[r²SCAN] AlScN2 (C2/m), -3% biaxial strain in the (100) plane: lowest ω_opt(Γ) (< 0 if imaginary) = 204.0 cm⁻¹, mean high-frequency relative permittivity = 7.218, mean long-wavelength refractive index = 2.687